Computed values

crystal & space group & functional & volume [Å³/atom] \\
\hline
RbSc5Te8 & C2/m & DFT (r2SCAN) & 32 \\